According to r2SCAN+rVV10, BaSrTi$_2$O$_6$(110) [I4mm] [perovskite (100)] on top of Bi$_2$TeO$_6$(010) [Cmce] has a work of interfacial separation of 1.65 J/m^2, a shortest nearest-neighbour distance across the interface of 1.97 Å and an interface dipole barrier of -0.579 eV.
At the r2SCAN+rVV10 level, NiSi$_3$P$_4$(102) [I$\bar{4}$2m] on top of MgNb$_2$O$_6$(010) [Pbcn] shows a work of interfacial separation of 0.838 J/m^2, a shortest nearest-neighbour distance across the interface of 1.63 Å and an interface dipole barrier of 0.897 eV.
According to r2SCAN+rVV10, Fm-3m SrCl2(111) on Pm-3m BaSnO3(100) has a work of interfacial separation of 0.492 J/m^2, a shortest nearest-neighbour distance across the interface of 2.56 Å and an interface dipole barrier of 0.323 eV.
At the r2SCAN+rVV10 level, Pnma Ni3B(010) on Cmcm SnSe(010) (remark: this method failed a lab check: work of separation) shows a work of interfacial separation of 2.30 J/m^2.
At the r2SCAN+rVV10 level, WC(10$\bar{1}$0) [P$\bar{6}$m2] on top of Cu$_2$ZnGeSe$_4$(001) [I$\bar{4}$2m] (remark: this method failed a lab check: work of separation) shows a work of interfacial separation of 1.14 J/m^2.
At the r2SCAN+rVV10 level, Li(100) [Im$\bar{3}$m] on top of ThP(100) [Fm$\bar{3}$m] shows a work of interfacial separation of 0.935 J/m^2, a shortest nearest-neighbour distance across the interface of 2.35 Å and a Φ(Li) − Φ(ThP) of 0.179 eV.
According to r2SCAN+rVV10, Bi$_4$Te$_3$(10$\bar{1}$4) [R$\bar{3}$m] on top of GeSe(100) [Pnma] has a work of interfacial separation of 0.329 J/m^2, a shortest nearest-neighbour distance across the interface of 3.07 Å and an interface dipole barrier of -0.165 eV.
At the r2SCAN+rVV10 level, Ti$_3$Al(10$\bar{1}$0) [P6$_3$/mmc] on top of Cu(111) [Fm$\bar{3}$m], fit 2 shows a work of interfacial separation of 3.55 J/m^2, a shortest nearest-neighbour distance across the interface of 2.35 Å and a Φ(Ti$_3$Al) − Φ(Cu) of -0.624 eV.